DFT results

Within r²SCAN with hybrid band edges, 4H-SiC covered by a-Ti0.8Ga0.2O1.63N0.18 (remark: a learned potential made the glass) is found to have a valence band offset (VBO, barrier for holes from 4H-SiC into Ti0.8Ga0.2O1.63N0.18) of 1.616 eV.